First-principles data

## surface W vacancy on C11b WSi₂(112) with Si termination, top atoms shifted to the lowest form found in the cut's own cell
r2SCAN + transition-state theory with r2SCAN vibrations results
remark: this method missed its lab check on pure metals' adatoms; its lowest form is Si vacancy plus W vacancy plus Si adatom; a lower path may exist; may depend on the cell's size; this form of the face wouldn't be stable in equilibrium
log10 D_defect (cm²/s) at 300 °C, ∥ [111̄]: -40.9

## IrSi (space group Pnma), Ir vacancy
RPBE + transition-state theory with r2SCAN vibrations results
remark: the same calculation in r2SCAN missed its lab check on diffusion in compounds; the perfect crystal would probably distort at 0 K; a lower path may exist; the crystal distorts easily, so it may depend on the cell; an unusually small prefactor, for which the harmonic approximation is untested
base-10 logarithm of the b-axis defect diffusivity in cm²/s at 300 °C: -27.2

## Al3Ir (space group P63/mmc), Al on Ir's site paired with one Ir vacancy
r2SCAN + transition-state theory with r2SCAN vibrations results
remark: this method missed its lab check on diffusion in compounds; its lowest form is Al vacancy plus 2 × Al on Ir's site; a lower path may exist; may depend on the cell's size; may not be converged with the cell's size; the crystal distorts easily, so it may depend on the cell; an unusually large prefactor, for which the harmonic approximation is untested
log10(D_defect,c / cm² s⁻¹) at 300 °C: -34.7